{"compound": "α-quartz SiO₂", "space_group": "P3₂21", "system": "complex formed by a Mg substitutional on Si and a N substitutional on O, charge +1, C1 symmetry, local vibrational mode: the only one, mainly a stretch of O-N", "method": "PBEsol at r²SCAN's lattice", "remark": "its lab check passed, but had no case like this", "harm. freq. [cm^-1]": 1374}
{"compound": "4H-SiC", "space_group": "P6₃mc", "system": "complex formed by a Cl substitutional on C and a Si-on-C antisite, 4H polytype, charge +3, C1 symmetry, local vibrational mode: the 2nd highest of 2, in a phonon gap", "method": "PBEsol at r²SCAN's lattice", "remark": "its lab check passed, but had no case like this", "harm. freq. [cm^-1]": 669}
{"compound": "otherwise hydrogen-covered silicon (110) face", "system": "band of the antisymmetric deformation of GeH3 bonded to Si (2 modes per cell) at the reacting site before the step GeH3* → GeH* + H2(g) (at two bonded surface atoms (Si-GeH3 and Si-H)), computational cell 1.3 nm² in area", "method": "rev-vdW-DF2", "intensity-weighted centroid of the harmonic frequencies [cm^-1]": 846}
{"compound": "clean (2 × 1) Ge(001) surface", "system": "gain peak (mostly the symmetric Si-H stretch of SiH2 bonded to Ge and Si) in the infrared difference spectrum (after less before, reacting groups only, field normal to the surface, 20 cm-1 line width) of the step Si2H6(g) → Si2H5* + H* (at neighbouring atoms of two dimers in one row (bare Ge and bare Ge)), computational cell 2.6 nm² in area", "method": "r²SCAN+rVV10", "remark": "the product may have lower forms", "harm. freq. [cm^-1]": 2184}